P adsorbed on Al/Co-terminated CoAl(110), phosphorus coverage of 1.5 nm⁻², most stable position by RPBE on rescaled rev-vdW-DF2 geometries (remark: the same calculation in rev-vdW-DF2 missed its lab check on pure metals) -> P adsorbate formation energy relative to PH<sub>3</sub>(g) less 3/2 H<sub>2</sub>(g) (negative means exothermic) -1.14 eV